Calculated properties

r²SCAN predicts that GeBi2Te4 (space group R-3m) (at 4.5 GPa) has a harmonic mean of the directional hole effective masses of 0.028 m₀.

revPBE predicts that wurtzite AlN (space group P63mc) (-1.6% uniaxial strain along [0001]) has a harmonic mean of the directional hole effective masses of 0.669 m₀.

r²SCAN predicts that HfGe2TiO8 (space group C2/m) (-2% biaxial strain in the (010) plane) has a harmonic mean of the directional hole effective masses of 1.581 m₀ and a mean in-plane stress (negative in compression) of -8.816 GPa.

r2SCAN+rVV10 gives ScBiSe2Te (space group R3m) a harmonic mean of the directional hole effective masses of 0.234 m₀.

r²SCAN predicts that BaSrHf2O6 (space group P4/mmm) (remark: doubtful) has a harmonic mean of the directional hole effective masses of 1.258 m₀.

WC gives PbSbS2Br (space group C2/m) (+2% uniaxial strain along [100], other dimensions held) a harmonic mean of the directional hole effective masses of 0.932 m₀, a strain energy of 1.781 meV per atom and a uniaxial normal stress (compression negative) of 0.995 GPa.

r²SCAN gives w-BN (space group P63mc) (+1.5% uniaxial strain along [0001]) a harmonic mean of the directional hole effective masses of 0.661 m₀, a strain energy of 4.211 meV per atom and a uniaxial normal stress (compression negative) of 14.96 GPa.

r2SCAN+D3(BJ)-ATM gives Hf2ZrTiO8 (space group R3m) a harmonic mean of the directional hole effective masses of 0.745 m₀.